KAgPtF6 (P312) by DD-r2SCANH => calculated minimum direct band gap 6.460 eV